Q: What does PBEsol give for the C3 Nb1 Ta1 Ti1(010) surface (Imm2, no. 44) (6.6 Å thin film)?
A: The mean distance to the nearest neighbour is 2.131 Å, the distance between the film's outermost nuclei is 4.495 Å and the shortest distance between two atoms is 2.062 Å.

Task: estimate the PBEsol result for a (100) slab of HfTiO$_4$ (hafnium titanate) (I-4m2, no. 119) (3.9 Å thin film).
Answer: mean distance to the nearest neighbour 1.891 Å, distance between the film's outermost nuclei 3.199 Å and shortest distance between two atoms 1.777 Å

Task: estimate the PBE result for the (0001) surface of K3P (P63/mmc) (15.2 Å film).
Answer: mean distance to the nearest neighbour 3.349 Å, distance between the film's outermost nuclei 13.63 Å and shortest distance between two atoms 3.312 Å

Q: What does r2SCAN give for the Al1 Ga3 In1 P5(11-20) surface (R3m, no. 160) (3.9 Å thin film)?
A: The mean distance to the nearest neighbour is 2.303 Å, the distance between the film's outermost nuclei is 2.745 Å and the shortest distance between two atoms is 2.277 Å.

Task: estimate the PBE result for a (0001) film of Cu (copper) (thickness of about 15 Å, with substitution of the outermost Cu by Ag).
Answer: mean distance to the nearest neighbour 2.563 Å, height between the outermost atoms 13.12 Å and distance from a replaced site to the nearest atom of the rest of the film 2.817 Å

Task: estimate the PBEsol result for the zinc-blende gallium antimonide(110) surface (10.8 Å thin film).
Answer: mean distance to the nearest neighbour 2.635 Å, distance between the film's outermost nuclei 9.167 Å and shortest distance between two atoms 2.617 Å

Q: What does PBE give for the Cd1 Na2 Si1(110) surface (F-43m, no. 216) (7.4 Å thin film)?
A: The mean distance to the nearest neighbour is 2.926 Å, the distance between the film's outermost nuclei is 7.844 Å and the shortest distance between two atoms is 2.823 Å.

Q: What does PBEsol give for the Mg1 O2 Zn1(010) surface (Pmc2$_1$, no. 26) (11.2 Å thin film)?
A: The mean distance to the nearest neighbour is 1.931 Å, the distance between the film's outermost nuclei is 9.339 Å and the shortest distance between two atoms is 1.888 Å.

Task: estimate the PBEsol result for the Cu2 Pt1(100) surface (I4/mmm, no. 139) (6.9 Å thin film).
Answer: mean distance to the nearest neighbour 2.468 Å, distance between the film's outermost nuclei 5.537 Å and shortest distance between two atoms 2.379 Å

Task: estimate the PBE+D3(BJ) result for a sheet of CdI2-type tin diselenide (layer count 5).
Answer: mean distance to the nearest neighbour 2.731 Å, height between the outermost atoms 27.26 Å and mean spacing of the layers 6.018 Å

Task: estimate the PBEsol result for a (010) slab of TiSi (titanium monosilicide) (Cmmm, no. 65) (12.4 Å thin film).
Answer: mean distance to the nearest neighbour 2.620 Å, distance between the film's outermost nuclei 10.47 Å and shortest distance between two atoms 2.619 Å

Task: estimate the PBEsol result for the Mo1 Si4 W1(110) surface (Cmme, no. 67) (5.9 Å thin film).
Answer: mean distance to the nearest neighbour 2.423 Å, distance between the film's outermost nuclei 5.366 Å and shortest distance between two atoms 2.332 Å